compound; system; theory; remark; thermochemical onset at 0 K [eV]
gas-phase ion-pair formation e⁻ + TaCl4(dmp) → TaCl4⁻ + dmp⁺ (rearranged) + e⁻; dmp: 3-dimethylaminopropyl; r²SCAN-D4//ωB97X-D3(BJ); "not checked against measurements; a ground state's spin is unsure"; 6.45